Simulation summary

crystal & space group & system & theory & remark & result \\
\hline
InTe$_{3}$ & P$\bar{3}$m1 & - & rev-vdW-DF2 & - & E$_{f}$ -0.07 eV atom⁻¹ \\
Au$_{2}$CrO$_{6}$ & Ccce & - & r2SCAN+U & - & volume per atom 13.9 A^3/atom \\
defect of charge +1 in silicon comprising 1 added B, 2 added Zn and 1 missing Si (geometry 047710) & - & - & r2SCAN & - & E − E$_{initial}$ -0.53 eV \\
AgS & Fm$\bar{3}$m & (100) slab & r2SCAN & - & WF 5.52 eV \\
Bi$_{2}$ZrO$_{4}$Cl$_{2}$ & I4/mmm & (001) slab & r2SCAN+rVV10 & - & ionization potential (semilocal DFT) 7.33 eV; electron affinity χ from a semilocal functional 4.51 eV \\
as-grown Si:Ga (Ga concentration 10^20.4 cm⁻³, growth at 900 °C) & - & - & our DFT code (r2SCAN) & - & log₁₀ of the free-hole density n$_{h}$ in cm⁻³ 20.40; decimal logarithm of the solubility in atoms per cubic centimetre 20.09; supersaturation in energy terms 0.158 eV \\
PbZn4Sn3O12 & P1 & - & r2SCAN+rVV10 & - & E$_{f}$ -1.68 eV atom⁻¹ \\
ReSiB$_{2}$P$_{3}$ & P6$_{3}$mc & (11$\bar{2}$1) slab & r2SCAN & may be polar & specific surface energy 2.17 J m⁻² \\
YTaON$_{2}$ & Cc & - & r2SCAN & - & volume per atom 12.7 A^3/atom \\
CsScF3 & R-3m & (10-11) surface, another cut & r2SCAN+rVV10 & may be polar & specific surface energy 0.38 J m⁻² \\
ThPa$_{4}$ & P4/nmm & (001) slab & r2SCAN & - & specific surface energy 1.17 J m⁻² \\
Zr$_{2}$Sn$_{2}$C & R$\bar{3}$m & - & PBE & - & magnetic moment 0.00 Bohr magnetons per atom \\
H|Si2|CH3 at +2% strain with 12×10¹² holes per cm² & - & - & Quantum ESPRESSO (PBE, charged gate) & - & gate bias -1.33 V; gate-stack CET 1.72 nm \\
H on Ge(111) & - & - & our DFT code (r2SCAN) & - & ionization potential 4.34 eV; E$_{ea}$ 3.98 eV \\
Ir$_{4}$In$_{3}$GaB$_{2}$ & C2 & - & r2SCAN & - & E$_{hull}$ (compound itself excluded from the hull) 39 meV per atom; DOS at the Fermi level 0.31 per eV per atom \\
K$_{2}$CdSiO$_{4}$ & I$\bar{4}$ & - & PBEsol, harmonic & - & minimum PBEsol ω$_{opt}$ at Γ (< 0 if imaginary) 61 1/cm; highest Γ-point phonon frequency without LO-TO splitting (PBEsol) 856 1/cm; lowest cell-doubling zone-boundary phonon frequency from PBEsol (imaginary frequencies given as negative) -57 1/cm; most negative imaginary-mode wavenumber calculated with the PBEsol functional (0 if none) -57 1/cm; PBEsol highest phonon frequency ω$_{max}$ 928 1/cm \\
Lu$_{2}$NiIr & Fm$\bar{3}$m & - & r2SCAN & - & ρ 13.75 g cm⁻³; E$_{hull}$ (compound itself excluded from the hull) 5 meV per atom; E$_{coh}$ per atom 5.87 eV atom⁻¹; DOS at the Fermi level 0.48 per eV per atom \\
SrHfO$_{3}$ & Pnma & ion: Cu, by: interstitial & the learned potential PET-MAD (on structures that it relaxed and DFT didn't) & - & activation energy for interstitial copper hopping from a machine-learning force field 0.95 eV; MLIP copper interstitial migration energy for three-dimensional diffusion 1.46 eV \\
Ag$_{2}$ZrCl$_{6}$ & P$\bar{3}$1m & - & r2SCAN+rVV10 & - & volume per atom 25.1 A^3/atom \\
CsY$_{2}$Te$_{3}$ & P$\bar{6}$m2 & - & PBE & - & volume per atom 36.4 A^3/atom \\
MgCu4Sn-type YMgNi$_{4}$ & - & - & r2SCAN & - & ρ 6.90 g cm⁻³; E$_{hull}$ (compound itself excluded from the hull) -41 meV per atom; E$_{coh}$ per atom 4.41 eV atom⁻¹; DOS at the Fermi level 0.60 per eV per atom \\
LiCe3N3Te2 & R3m & - & r2SCAN+rVV10 & - & E$_{f}$ -1.61 eV atom⁻¹ \\
PbTi$_{2}$SnO$_{6}$ & P$\bar{1}$ & - & r2SCAN+rVV10 & - & volume per atom 14.4 A^3/atom \\
Tl3SbS3 & R3m & - & r2SCAN+rVV10 & - & ρ 7.06 g cm⁻³; E$_{coh}$ per atom 3.10 eV atom⁻¹ \\
TiMnAs & P$\bar{6}$2m & - & r2SCAN & the magnetic order is undecided & maximum local magnetic moment 3.03 Bohr magnetons; magnetic polarization J 0.20 T; spin polarization ratio at the Fermi energy (absolute value) 7 %; E(lowest non-FM order) − E(FM) -32 meV per magnetic atom \\
LaNi$_{2}$Ge$_{2}$ & I4/mmm & (001) slab, nonmagnetic calculation & r2SCAN+rVV10 & - & specific surface energy 1.52 J m⁻² \\
KSiH$_{3}$ & R3m & - & r2SCAN & - & magnetic moment 0.00 Bohr magnetons per atom \\
AcRu$_{2}$B$_{2}$ & Fddd & (111) slab & r2SCAN & - & specific surface energy 1.45 J m⁻² \\
K$_{2}$Pb$_{2}$S$_{3}$ & I2$_{1}$3 & - & r2SCAN & - & volume per atom 32.1 A^3/atom \\
CuAlO$_{2}$–CuGaO$_{2}$ alloy (50% CuGaO$_{2}$) doped with Mg to 10^19.9 cm⁻³, grown at 950 °C, anion share 0.6, copper share 1 and a hydrogen partial pressure of 10^−2 bar, with a post-growth anneal at 600 °C & - & - & our DFT code (r2SCAN) & hydrogen from H2 or its compound with the anion, whichever gives it the lower chemical potential & log₁₀ of the free-hole density n$_{h}$ in cm⁻³ 19.36; supersaturation in energy terms -0.813 eV \\
Sr$_{2}$LuTaO$_{6}$ & C2/m & - & r2SCAN & without LO-TO splitting & highest Γ-point phonon frequency 822 1/cm \\
CCH|Si1Ge3|H at +0.5% strain with 4×10¹² electrons per cm² & - & - & our DFT code (LDA, charged gate) & - & energy-gap Stark shift -38 meV; gate bias 2.06 V; gate-stack CET 2.59 nm \\